Calculated properties

GaF3(01-12) with a single GaF3 unit added, reaction Ga* + 3 F* + 2 Hhfac(g) → GaF(hfac)2(g) + 2 HF(g) at the added Ga atom (originally bonded to 6 F), 2.01 nm^2 surface supercell | HSE06-D3(BJ)//r²SCAN+rVV10 (remark: r2SCAN+rVV10 missed its lab check on which materials etch) | overall reaction energy per atom removed 1.49 eV
gas-phase reaction La(OiPr)3 + NH3 → La(NH2)(OiPr)2 + iPrOH | transition-state theory on ωB97M(2)//PBE0-D3(BJ) (remark: not checked against measurements; the saddle lies below the separated products; the reactants first form a complex; the barrier from the reactants' complex may be much higher) | log10 of the rate per molecule in s⁻¹ under 100 Pa of the co-reactant (200 °C) -1.0 | log10 of the rate per molecule in s⁻¹ under 100 Pa of the co-reactant (300 °C) 0.8 | log10 of the rate per molecule in s⁻¹ under 100 Pa of the co-reactant (400 °C) 2.1
amorphous SiO2 with one OH group per six Si atoms (Si36O75H6 model), one Ar atom, at the minimum-energy site of one simulation cell, centre 3.49 Å from the closest atom of the guest-free glass, closest contact Ar···O = 3.49 Å | PBE0-D3(BJ) on r²SCAN+rVV10 geometries (remark: not checked against measurements; the glass is a bond-switching model) | solution energy (from the free gas, negative if bound) -0.26 eV
the reaction HI* + O* → OH* + I* on Si-terminated tetragonal MoSi2(112) | RPBE//rev-vdW-DF2 (remark: not checked against measurements) | reaction energy (each species adsorbed separately) -1.97 eV
indium zinc oxide (amorphous, 1 In per 2 Zn), O atom (bonded to 3 In and 1 Zn; 2.71 Å from the defect) at an O vacancy holding one H (charge +1; as H on metal; the missing O was bonded to 4 In; nearest metals In at 1.9 Å, In at 2.2 Å, In at 2.5 Å, Zn at 2.9 Å and In at 2.9 Å) | LAK on r²SCAN geometries (remark: such values missed their lab check; a learned potential made the glass) | quadrupole coupling C_Q of ¹⁷O 2.85 MHz
Rh interstitial in a-Si3N4, charge state +1, E_F at midgap, averaged over the lowest-energy site of each cell | DD-PBE0 on r²SCAN geometries (remark: not checked against measurements; a learned potential made the glass; the guest binds to a flaw of the glass in some cells) | solution energy (against a free Rh atom) -3.01 eV
amorphous HfO2 with 6.7×10¹⁴ OH/cm², reaction [C2F3O2]* + HfCl4 → Cl* + [C2F3O2]HfCl3* at a full inhibitor layer of CF3COOH (bound by CF3COOH + OH* → C2O2F3* + H2O; 4.2 per nm²), less one molecule per cell,, simulation cell cross-section 1.19 nm² | r²SCAN+rVV10 (remark: an unconfirmed saddle; one patch of a glass that a learned potential made) | reacting Hf-O distance at the transition state 2.30 Å | reacting Cl-Hf distance at the transition state (shorter of two) 2.67 Å | reacting Cl-Hf distance at the transition state (longer of two) 3.24 Å
cubic AlSb (F-43m), intrinsic SF on (111), 3% tensile strain normal to the plane, including the work done against the constant normal stress, periodic repeat of 51 Å | TASK on r²SCAN geometries (remark: not checked against measurements) | computed band gap without the fault 2.085 eV
lone Ir atom on free-standing graphene with a single C vacancy, strained by +6% biaxially, at the relaxed adatom position | r²SCAN+rVV10 | Bader charge of Ir 0.51 e | Hirshfeld moment of Ir 0.32 μB | net spin moment 1 μB | shortest Ir-C distance 1.90 Å
gas-phase reaction Co(nacnac)3 → Co(nacnac)2 + nacnac, nacnac: N,N'-dimethyl-2,4-pentanediiminato | ωB97M-V//PBE0-D3(BJ) (remark: not checked against measurements; the functionals disagree widely) | bond dissociation enthalpy at 298 K 136.7 kJ/mol | Gibbs energy of reaction at 298 K and 1 bar 44 kJ/mol | Gibbs energy of reaction at 500 K and 1 bar -16 kJ/mol | Gibbs energy of reaction at 700 K and 1 bar -74 kJ/mol
polar orthorhombic (Pca21) ZrO2 with Al on 6.25% of the cation sites and W on 3.12% of the cation sites, σ = 0, single SQS configuration, Zr29Al2WO64 | r²SCAN (remark: not checked against measurements) | mean optical permittivity 4.95
am-InGaZnO4, O atom (bonded to 1 In, 1 Ga and 1 Zn; 1.76 Å from the defect) at interstitial H (charge +1; as a hydroxyl; nearest metals Zn at 2.3 Å, Ga at 2.5 Å, Zn at 2.6 Å, Ga at 2.7 Å and Zn at 3.4 Å) | r²SCAN (remark: such values missed their lab check; a learned potential made the glass) | quadrupole coupling C_Q of ¹⁷O 4.01 MHz | field-gradient asymmetry η 0.42
free pair of neutral aluminum and selenium atoms, vs. E_cm, classical scattering on the repulsive part of V(r), lowest state found | scalar-relativistic PBE0 (remark: not checked against measurements) | momentum-transfer cross section (at 100 eV) 3.32 Å² | momentum-transfer cross section (at 300 eV) 1.89 Å²
film of HfO2 on SiO2-covered Si(001), O atom (bonded to 2 Si at 1.63 Å with an angle of 135°; 2.9 Å into the amorphous SiO2 from the Si/SiO2 interface at the channel's upper face) in a stack | HSE (remark: one small model of the interface) | intrinsic-atomic-orbital (IAO) charge of O (ground state) -0.92 e
bare Co(0001), surface Co atom (bonded to 9 Co, and to O of the adsorbate; 0.1 Å above the adsorbate-free surface's top heavy atom; one of 4 alike) beside reacted H2O2 (split into 2 × OH (on Co)), coverage 1.19 per nm² | RPBE ΔSCF on r²SCAN+rVV10 geometries (remark: its calibration, in a metal, may not carry over; other products may be lower; about the mean of a spin-split line) | core-level Co 2p3/2 binding energy (from the Fermi level, calibrated to one measured line) 778.14 eV
α-cristobalite SiO2(101) slab bearing 4.9 single silanols (≡Si-OH) per square nanometer of surface, band of the O-H stretch of hydrogen-bonded OH bonded to Hf and Si (one mode per cell) at the reacting site before the step O-HfCl3* + H2S → O-HfCl2(SH)* + HCl (earlier: HfCl4 binds at O-H and loses Cl as HCl), supercell cross-section 1.6 nm² | r²SCAN+rVV10 (remark: not checked against measurements) | infrared intensity (per cell, field normal to the surface) 0.5 km/mol
C on O's site in a stack of monoclinic HfO2(010) between TiN(001) electrodes, 2.2 Å from the electrode's outer plane at interface 1, at a site bonded to 3 Hf + 1 Ti, 9.4×10¹³ per cm² | LAK (remark: one site in one model; includes another atom's leaving its site; includes a wider rearrangement of the stack; only its sign was checked against measurements) | shift of the electron barrier (positive if the effective work function rises) 0.14 eV
amorphous Al2O3 with 7.2×10¹⁴ OH/cm², reaction O-H* + SiH3Cl → O-SiH3* + HCl, 1.11 nm² periodic slab, gas held at 10 Pa | transition-state theory on rev-vdW-DF2//r²SCAN+rVV10 (remark: this method missed its lab check on sticking probabilities; a higher saddle may lie on the way; one patch of a glass that a learned potential made; other bonds change too; the saddle may be that of another motion; the slab has a lower form) | log10 of the reverse rate constant in s⁻¹ (250 °C) 5.9 | log10 of the reaction probability per collision (250 °C) -4.0
gaseous SnCl2(AsH3), name: (arsine)dichlorotin | binary-encounter-Bethe (BEB) theory on Hartree-Fock orbitals with an ωB97M-V threshold (remark: not checked against measurements) | peak total electron-impact ionization cross section 15.4 Å² | electron energy at the peak of the ionization cross section 62 eV
AlN (P63mc), periodically ordered alloy containing 1 B_Al per 8 Al lattice sites, wurtzite, charge-neutral Al7BN8 supercell, space group P3m1, (10-10)[-12-10] shear, other stress components relaxed | RPBE | true shear stress (at 1.4% shear strain) 1.79 GPa | true shear stress (at 3.5% shear strain) 4.43 GPa | true shear stress (at 7% shear strain) 8.57 GPa | true shear stress (at 8.8% shear strain) 10.4 GPa | true shear stress (at 10.5% shear strain) 12.2 GPa | true shear stress (at 12% shear strain) 13.4 GPa
Si at the bcc Mo Σ11 (332)[1-10] symmetric tilt boundary, 1 solute atom per 0.93 nm² | r²SCAN (remark: this method missed its lab check) | segregation energy from a substitutional site in bulk Mo (negative if bound) (most stable site) -0.68 eV
calcium- and silicon-codoped wurtzite AlN, with 4.17% and 4.17% of cation sites occupied, respectively, σ = 0, single SQS configuration, Al44Ca2Si2N48 | r²SCAN+rVV10 (remark: not checked against measurements) | lattice constant a 3.122 Å | lattice constant c 5.000 Å
O2(a) → 2 O(a) over Rh(111) predosed with Cl to 6.0 atoms/nm², cell cross-section 1.01 nm^2 | optB88-vdW//rev-vdW-DF2 (remark: the same calculation in rev-vdW-DF2 missed its lab check on clean surfaces' barriers) | activation barrier from the adsorbed reactant 0.26 eV | reverse activation barrier from the separately adsorbed products 2.31 eV | energy of the transition state less that on the clean surface, both relative to the gas 0.58 eV
the reaction dmap* → CH3N(CH3)CH2C(CH3)O* + H* on Ni(111), dmap: 1-dimethylamino-2-propoxide | rev-vdW-DF2 (remark: this method missed its lab check) | activation barrier from the adsorbed reactant 0.87 eV